Computed values

compound; functional; remark; result
Ni₀.₈₂Co₀.₁₂P₀.₀₆ metallic glass; r²SCAN; "a learned potential made the glass; some cells are partly ordered"; "constant-volume specific heat (harmonic approximation, 100 K) 0.240 J/g·K; constant-volume specific heat (harmonic approximation, 150 K) 0.322 J/g·K; constant-volume specific heat (harmonic approximation, 200 K) 0.364 J/g·K; constant-volume specific heat (harmonic approximation, 250 K) 0.387 J/g·K; constant-volume specific heat (harmonic approximation, 300 K) 0.401 J/g·K; constant-volume specific heat (harmonic approximation, 400 K) 0.416 J/g·K"
a-Si₀.₅₂N₀.₃₈O₀.₁ (density 2.454 g/cm³); r2SCAN+rVV10; a learned potential made the glass; "constant-volume specific heat (harmonic approximation, 100 K) 0.212 J/g·K; constant-volume specific heat (harmonic approximation, 150 K) 0.372 J/g·K; constant-volume specific heat (harmonic approximation, 200 K) 0.510 J/g·K; constant-volume specific heat (harmonic approximation, 250 K) 0.625 J/g·K; constant-volume specific heat (harmonic approximation, 300 K) 0.719 J/g·K; constant-volume specific heat (harmonic approximation, 400 K) 0.853 J/g·K"
a-Nb₀.₃₈Ti₀.₂₈W₀.₁₈Zr₀.₁₆O₂.₃₇; r2SCAN+rVV10; a learned potential made the glass; "constant-volume specific heat (harmonic approximation, 100 K) 0.190 J/g·K; constant-volume specific heat (harmonic approximation, 150 K) 0.287 J/g·K; constant-volume specific heat (harmonic approximation, 200 K) 0.361 J/g·K; constant-volume specific heat (harmonic approximation, 250 K) 0.417 J/g·K; constant-volume specific heat (harmonic approximation, 300 K) 0.460 J/g·K; constant-volume specific heat (harmonic approximation, 400 K) 0.516 J/g·K"
a-Al₀.₆₈Lu₀.₃₂O₁.₅; r2SCAN+rVV10; a learned potential made the glass; "constant-volume specific heat (harmonic approximation, 500 K) 0.540 J/g·K; constant-volume specific heat (harmonic approximation, 600 K) 0.564 J/g·K"
a-Si₀.₇₇La₀.₂₃O₁.₈₈₅; r2SCAN+rVV10; a learned potential made the glass; "constant-volume specific heat (harmonic approximation, 100 K) 0.222 J/g·K; constant-volume specific heat (harmonic approximation, 150 K) 0.330 J/g·K; constant-volume specific heat (harmonic approximation, 200 K) 0.417 J/g·K; constant-volume specific heat (harmonic approximation, 250 K) 0.489 J/g·K; constant-volume specific heat (harmonic approximation, 300 K) 0.549 J/g·K; constant-volume specific heat (harmonic approximation, 400 K) 0.637 J/g·K"
Fe₀.₄₃Co₀.₃₆B₀.₂₁ metallic glass; r²SCAN; a learned potential made the glass; "constant-volume specific heat (harmonic approximation, 500 K) 0.496 J/g·K; constant-volume specific heat (harmonic approximation, 600 K) 0.505 J/g·K"
a-Si₀.₅₈Al₀.₃Zr₀.₁₂O₁.₈₅; r2SCAN+rVV10; a learned potential made the glass; "constant-volume specific heat (harmonic approximation, 500 K) 0.882 J/g·K; constant-volume specific heat (harmonic approximation, 600 K) 0.935 J/g·K"
a-Ge₀.₃₅Te₀.₃₅Se₀.₃; r2SCAN+rVV10; a learned potential made the glass; "constant-volume specific heat (harmonic approximation, 100 K) 0.196 J/g·K; constant-volume specific heat (harmonic approximation, 150 K) 0.228 J/g·K; constant-volume specific heat (harmonic approximation, 200 K) 0.243 J/g·K; constant-volume specific heat (harmonic approximation, 250 K) 0.250 J/g·K; constant-volume specific heat (harmonic approximation, 300 K) 0.255 J/g·K; constant-volume specific heat (harmonic approximation, 400 K) 0.260 J/g·K"
a-Zr₀.₅₁Bi₀.₃Ti₀.₁₉O₁.₈₅; r2SCAN+rVV10; a learned potential made the glass; "constant-volume specific heat (harmonic approximation, 500 K) 0.434 J/g·K; constant-volume specific heat (harmonic approximation, 600 K) 0.447 J/g·K"
a-W₀.₄₁Si₀.₁₇N₀.₄₂; r²SCAN; a learned potential made the glass; "constant-volume specific heat (harmonic approximation, 100 K) 0.104 J/g·K; constant-volume specific heat (harmonic approximation, 150 K) 0.145 J/g·K; constant-volume specific heat (harmonic approximation, 200 K) 0.177 J/g·K; constant-volume specific heat (harmonic approximation, 250 K) 0.201 J/g·K; constant-volume specific heat (harmonic approximation, 300 K) 0.219 J/g·K; constant-volume specific heat (harmonic approximation, 400 K) 0.243 J/g·K"
a-SiBOxNy (Si:B = 78:22, O:N = 57:43); r2SCAN+rVV10; a learned potential made the glass; "constant-volume specific heat (harmonic approximation, 500 K) 1.01 J/g·K; constant-volume specific heat (harmonic approximation, 600 K) 1.09 J/g·K"
a-In₀.₇₆Zn₀.₁₈Hf₀.₀₆O₁.₄₄; r2SCAN+rVV10; a learned potential made the glass; "constant-volume specific heat (harmonic approximation, 100 K) 0.168 J/g·K; constant-volume specific heat (harmonic approximation, 150 K) 0.242 J/g·K; constant-volume specific heat (harmonic approximation, 200 K) 0.298 J/g·K; constant-volume specific heat (harmonic approximation, 250 K) 0.338 J/g·K; constant-volume specific heat (harmonic approximation, 300 K) 0.366 J/g·K; constant-volume specific heat (harmonic approximation, 400 K) 0.400 J/g·K"
a-Al₀.₇₃Mg₀.₂₇O₁.₃₆₅; r2SCAN+rVV10; a learned potential made the glass; "constant-volume specific heat (harmonic approximation, 500 K) 1.03 J/g·K; constant-volume specific heat (harmonic approximation, 600 K) 1.08 J/g·K"
a-Ga₀.₀₅Ge₀.₁Se₀.₈₅; r2SCAN+rVV10; a learned potential made the glass; "constant-volume specific heat (harmonic approximation, 100 K) 0.225 J/g·K; constant-volume specific heat (harmonic approximation, 150 K) 0.266 J/g·K; constant-volume specific heat (harmonic approximation, 200 K) 0.287 J/g·K; constant-volume specific heat (harmonic approximation, 250 K) 0.298 J/g·K; constant-volume specific heat (harmonic approximation, 300 K) 0.304 J/g·K; constant-volume specific heat (harmonic approximation, 400 K) 0.311 J/g·K"
a-Si-H-C (35 at.% H and 27 at.% C, balance Si, density 2.136 g/cm³); r2SCAN+rVV10; "a learned potential made the glass; the alloy has partly unmixed"; "constant-volume specific heat (harmonic approximation, 100 K) 0.229 J/g·K; constant-volume specific heat (harmonic approximation, 150 K) 0.411 J/g·K; constant-volume specific heat (harmonic approximation, 200 K) 0.584 J/g·K; constant-volume specific heat (harmonic approximation, 250 K) 0.741 J/g·K; constant-volume specific heat (harmonic approximation, 300 K) 0.876 J/g·K; constant-volume specific heat (harmonic approximation, 400 K) 1.08 J/g·K"
amorphous As16Ge15Te69; r2SCAN+rVV10; a learned potential made the glass; "constant-volume specific heat (harmonic approximation, 100 K) 0.179 J/g·K; constant-volume specific heat (harmonic approximation, 150 K) 0.201 J/g·K; constant-volume specific heat (harmonic approximation, 200 K) 0.210 J/g·K; constant-volume specific heat (harmonic approximation, 250 K) 0.215 J/g·K; constant-volume specific heat (harmonic approximation, 300 K) 0.218 J/g·K; constant-volume specific heat (harmonic approximation, 400 K) 0.221 J/g·K"
amorphous C56Si44 at 2.352 g/cm³; r2SCAN+rVV10; a learned potential made the glass; "constant-volume specific heat (harmonic approximation, 500 K) 1.04 J/g·K; constant-volume specific heat (harmonic approximation, 600 K) 1.11 J/g·K"
amorphous Nb47Ti38Si15 oxide; r2SCAN+rVV10; a learned potential made the glass; "constant-volume specific heat (harmonic approximation, 100 K) 0.221 J/g·K; constant-volume specific heat (harmonic approximation, 150 K) 0.341 J/g·K; constant-volume specific heat (harmonic approximation, 200 K) 0.436 J/g·K; constant-volume specific heat (harmonic approximation, 250 K) 0.509 J/g·K; constant-volume specific heat (harmonic approximation, 300 K) 0.564 J/g·K; constant-volume specific heat (harmonic approximation, 400 K) 0.640 J/g·K"
amorphous SnO2–WO3–Al2O3 (69.6 mol% SnO2, 21.7 mol% WO3, 8.7 mol% Al2O3); r2SCAN+rVV10; a learned potential made the glass; "constant-volume specific heat (harmonic approximation, 500 K) 0.450 J/g·K; constant-volume specific heat (harmonic approximation, 600 K) 0.467 J/g·K"
a-Ge₀.₄₂Sb₀.₂₇Te₀.₃₁; r2SCAN+rVV10; a learned potential made the glass; "constant-volume specific heat (harmonic approximation, 100 K) 0.184 J/g·K; constant-volume specific heat (harmonic approximation, 150 K) 0.212 J/g·K; constant-volume specific heat (harmonic approximation, 200 K) 0.224 J/g·K; constant-volume specific heat (harmonic approximation, 250 K) 0.230 J/g·K; constant-volume specific heat (harmonic approximation, 300 K) 0.234 J/g·K; constant-volume specific heat (harmonic approximation, 400 K) 0.237 J/g·K"
amorphous Al52Ti35Ta13 oxide; r2SCAN+rVV10; a learned potential made the glass; "constant-volume specific heat (harmonic approximation, 100 K) 0.190 J/g·K; constant-volume specific heat (harmonic approximation, 150 K) 0.318 J/g·K; constant-volume specific heat (harmonic approximation, 200 K) 0.425 J/g·K; constant-volume specific heat (harmonic approximation, 250 K) 0.511 J/g·K; constant-volume specific heat (harmonic approximation, 300 K) 0.577 J/g·K; constant-volume specific heat (harmonic approximation, 400 K) 0.665 J/g·K"
a-Ga₀.₄₇In₀.₂₉Sn₀.₂₄O₁.₆₂; r2SCAN+rVV10; a learned potential made the glass; "constant-volume specific heat (harmonic approximation, 500 K) 0.484 J/g·K; constant-volume specific heat (harmonic approximation, 600 K) 0.500 J/g·K"
a-Ge₀.₂₄Si₀.₁Te₀.₂₅Se₀.₄₁; r2SCAN+rVV10; a learned potential made the glass; "constant-volume specific heat (harmonic approximation, 100 K) 0.201 J/g·K; constant-volume specific heat (harmonic approximation, 150 K) 0.238 J/g·K; constant-volume specific heat (harmonic approximation, 200 K) 0.258 J/g·K; constant-volume specific heat (harmonic approximation, 250 K) 0.269 J/g·K; constant-volume specific heat (harmonic approximation, 300 K) 0.276 J/g·K; constant-volume specific heat (harmonic approximation, 400 K) 0.284 J/g·K"
a-Sb₀.₃₈Te₀.₂₄Se₀.₁₄S₀.₂₄; r2SCAN+rVV10; a learned potential made the glass; "constant-volume specific heat (harmonic approximation, 500 K) 0.257 J/g·K; constant-volume specific heat (harmonic approximation, 600 K) 0.258 J/g·K"
a-Ge₀.₂₈Te₀.₆Se₀.₁₂; r2SCAN+rVV10; a learned potential made the glass; "constant-volume specific heat (harmonic approximation, 500 K) 0.232 J/g·K; constant-volume specific heat (harmonic approximation, 600 K) 0.232 J/g·K"
amorphous Ta52Bi35Ge13 oxide; r2SCAN+rVV10; a learned potential made the glass; "constant-volume specific heat (harmonic approximation, 500 K) 0.327 J/g·K; constant-volume specific heat (harmonic approximation, 600 K) 0.338 J/g·K"
a-Si₀.₅₈La₀.₁₆Ti₀.₁₅B₀.₁₁O₁.₈₆₅; r2SCAN+rVV10; a learned potential made the glass; "constant-volume specific heat (harmonic approximation, 100 K) 0.236 J/g·K; constant-volume specific heat (harmonic approximation, 150 K) 0.354 J/g·K; constant-volume specific heat (harmonic approximation, 200 K) 0.449 J/g·K; constant-volume specific heat (harmonic approximation, 250 K) 0.528 J/g·K; constant-volume specific heat (harmonic approximation, 300 K) 0.593 J/g·K; constant-volume specific heat (harmonic approximation, 400 K) 0.690 J/g·K"
amorphous In95Al5 oxide; r2SCAN+rVV10; a learned potential made the glass; "constant-volume specific heat (harmonic approximation, 100 K) 0.167 J/g·K; constant-volume specific heat (harmonic approximation, 150 K) 0.241 J/g·K; constant-volume specific heat (harmonic approximation, 200 K) 0.297 J/g·K; constant-volume specific heat (harmonic approximation, 250 K) 0.338 J/g·K; constant-volume specific heat (harmonic approximation, 300 K) 0.367 J/g·K; constant-volume specific heat (harmonic approximation, 400 K) 0.403 J/g·K"
a-Zr₀.₃₂Ta₀.₂₇Al₀.₂₆Hf₀.₁₅O₂.₀₀₅; r2SCAN+rVV10; a learned potential made the glass; "constant-volume specific heat (harmonic approximation, 500 K) 0.456 J/g·K; constant-volume specific heat (harmonic approximation, 600 K) 0.474 J/g·K"
a-AlHfSiOxNy (Al:Hf:Si = 52:32:16, O:N = 90:10); r2SCAN+rVV10; a learned potential made the glass; "constant-volume specific heat (harmonic approximation, 500 K) 0.549 J/g·K; constant-volume specific heat (harmonic approximation, 600 K) 0.576 J/g·K"
a-SiMgOxNy (Si:Mg = 80:20, O:N = 84:16); r2SCAN+rVV10; a learned potential made the glass; "constant-volume specific heat (harmonic approximation, 100 K) 0.248 J/g·K; constant-volume specific heat (harmonic approximation, 150 K) 0.407 J/g·K; constant-volume specific heat (harmonic approximation, 200 K) 0.543 J/g·K; constant-volume specific heat (harmonic approximation, 250 K) 0.657 J/g·K; constant-volume specific heat (harmonic approximation, 300 K) 0.751 J/g·K; constant-volume specific heat (harmonic approximation, 400 K) 0.892 J/g·K"
amorphous Ge40Te53S7; r2SCAN+rVV10; a learned potential made the glass; "constant-volume specific heat (harmonic approximation, 100 K) 0.192 J/g·K; constant-volume specific heat (harmonic approximation, 150 K) 0.220 J/g·K; constant-volume specific heat (harmonic approximation, 200 K) 0.232 J/g·K; constant-volume specific heat (harmonic approximation, 250 K) 0.239 J/g·K; constant-volume specific heat (harmonic approximation, 300 K) 0.243 J/g·K; constant-volume specific heat (harmonic approximation, 400 K) 0.247 J/g·K"